compound, system, method, remark, lattice contribution to the thermal conductivity at 300 K with 1 × 10¹⁷ defects per cm³ [W m-1 K-1], "lattice thermal conductivity κL (300 K, 1e18 defects/cm³) [W m-1 K-1]", lattice thermal conductivity at 300 K for a defect concentration of 1 × 10¹⁹ cm⁻³ [W m-1 K-1], κL at 300 K with 1 × 10²⁰ defects/cm³ [W m-1 K-1]
β-SiC, "Au incorporated on the C sublattice, defect charge +3, carrier-phonon scattering not included", HSE06 (partly with r²SCAN force constants) + T-matrix and Boltzmann transport, "the same calculation in r2SCAN missed its lab check on dopants that give free carriers; the defect's scattering is probably a little low; from a small supercell, whose images affect the defect strongly", 537, 513, 400, 162